Calculated properties

At the r²SCAN+rVV10 level, a Cl atom (bonded to 2 Zn of the surface) of the adsorbed product of the step SiCl3* → SiCl2* + Cl* (earlier: Si2Cl6 dissociates at its bond to SiCl3; SiCl3 = trichlorosilyl) on bare wurtzite ZnO(10-10) (coverage 0.75 per nm²) (remark: the product may have lower forms) shows a shortest Cl–Zn_surf bond distance of 2.33 Å, a largest Cl(adsorbate)–Zn(surface) bond distance of 2.36 Å and a height above the topmost non-hydrogen atom of the adsorbate-free surface of 1.8 Å.